First-principles data

With MACE-MPA-0 (machine-learned potential), we obtain for HgMg6Te7 (I-4m2, tetragonal) a lowest zone-center optical phonon frequency (negative if imaginary) of 21.95 cm^-1.
Calculations on Cu4HfGeO8 (C2/m, monoclinic) with DFT (PBEsol) yield a DOS near EF (about ±0.4 eV) of 0.616 states/eV per atom, a spin polarisation near the Fermi level of -30.10 % and a largest on-site spin moment of 0.708 Bohr magnetons.
Calculations on Mg3Pt2In2 (R-3m) (on the lattice of Mg3Ni2In2) with HSE06 hybrid DFT yield a second-order elastic constant C33 of 176.8 GPa, a second-order elastic constant C44 of 29.41 GPa, a ν_VRH of 0.368, a polycrystalline P-wave velocity of 4.432 km/s, an aggregate shear-wave velocity VS of 2.027 km/s and a θD from elastic constants of 261.6 K.
With rMS-RPBEl, we obtain for C11H20N2O3 (P1) (at 4 GPa) a calculated direct gap Eg,dir of 5.209 eV.
Calculations on C18H19Cl2FeN6O3S2 (Cc) with DFT-LDA yield a net spin moment of 0.10 μ_B/atom.
Calculations on MgSc3S (Cmcm, orthorhombic) with SevenNet-l3i5 (machine-learned potential) (remark: without LO-TO splitting) yield a top zone-centre optical mode of 315 cm^-1.
With BLYP, we obtain for HfTa3V4 (P4/mmm, tetragonal) a DOS near EF (about ±0.2 eV) of 1.856 states/eV per atom.
Calculations on NiZn2Ga (P6_3/mmc, hexagonal) with vdW-DF-cx (remark: doubtful: it includes the strain energy of another functional's geometry) yield a ΔHf of -0.25 eV per atom.
Calculations on U2N2Te (I4/mmm, tetragonal) with DFT-LDA yield a DOS near EF (about ±0.2 eV) of 1.700 states/eV per atom, a spin polarisation near the Fermi level of 94.26 % and a largest on-site spin moment of 1.455 Bohr magnetons.
Calculations on Hf6Zn4InPb (I4/mmm, tetragonal) (biaxially strained by +1% in the (001) plane) with HSE06 hybrid DFT yield a DOS near EF (about ±0.4 eV) of 0.561 states/eV per atom, an elastic strain energy of 1.802 meV/atom and an average of the two in-plane principal stresses (tension taken as positive) of 1.479 GPa.
Calculations on BaSrRu2O6 (Imm2, orthorhombic) (+0.75% axial strain in the [001] direction) with r2SCAN meta-GGA yield a net spin moment of 0.40 μ_B/atom.
With HSEsol, we obtain for PSeCl (P2_1/m, monoclinic) a calculated direct gap Eg,dir of 0.982 eV and a median optical transition energy of 4.181 eV.
With r2SCAN meta-GGA, we obtain for RbGaHf2O6 (P4/mmm, tetragonal) (under biaxial strain of +4.5% in the (110) plane, other dimensions fixed) an electron effective mass of 0.47 m0.
With DFT (PBEsol), we obtain for ErZrCo2 (P4/mmm) a ρ of 9.510 g/cm³, a nearest-neighbor distance averaged over all atoms of 2.725 Å, a lattice parameter a of 3.179 Å, a cell parameter along the c axis of 6.503 Å and a mean bond length between the Er site and its 14 nearest neighbours of 3.020 Å.
With HSE06 hybrid DFT, we obtain for KAsSeTe (R3m) a ρ of 4.601 g/cm³, a nearest-neighbor distance averaged over all atoms of 2.910 Å, a lattice parameter a of 4.106 Å, a cell parameter along the c axis of 23.77 Å and a mean bond length between the As site and its 6 nearest neighbours of 2.811 Å.
Calculations on Cu4Co8Sn3Si (R-3m, rhombohedral) (under 2 GPa pressure) with vdW-DF2 yield a spin polarisation near the Fermi level of -2.39 % and a largest on-site spin moment of 0.147 Bohr magnetons.
Calculations on ScPt5In2 (I4/mmm, tetragonal) (biaxially strained by +1.5% in the (001) plane) with DFT (PBEsol) yield a DOS near EF (about ±0.2 eV) of 0.274 states/eV per atom, an elastic strain energy of 4.504 meV/atom and an average of the two in-plane principal stresses (tension taken as positive) of 2.973 GPa.
Calculations on ScPb2TaO6 (P4/mmm, tetragonal) with DFT (PBEsol) yield a calculated direct gap Eg,dir of 1.946 eV.
With HSE06 hybrid DFT, we obtain for Sc6AsS4 (Cmcm, orthorhombic) a calculated band gap Eg of 0.00 eV.
Calculations on Ta2W3Mo2 (R-3m) with r2SCAN+SOC (remark: doubtful: it includes the strain energy of another functional's geometry) yield a ΔHf of -0.13 eV per atom.
With r2SCAN meta-GGA, we obtain for Cu3AsSe4 (Pmm2) a ρ of 5.577 g/cm³ and a nearest-neighbor distance averaged over all atoms of 2.386 Å. Experiment gives Cu3AsSe4 (I-42m) a density of 5.61 g/cm³.
With DFT (PBEsol), we obtain for Zr2Ga3 (Cmcm) a DOS near EF (about ±0.2 eV) of 0.428 states/eV per atom.
Calculations on C10H8N2O2Te (P-1, triclinic) with HSE06+D3(BJ) yield a ΔHf of -0.02 eV per atom.
With HSE06+D3(BJ), we obtain for La2PBr2 (P-3m1) (remark: doubtful: it includes the strain energy of another functional's geometry) a ΔHf of -2.16 eV per atom.